Computed values

ErCu2Ga2 (space group I4/mmm) was studied in r2SCAN, where its bulk elastic modulus equals 106 GPa.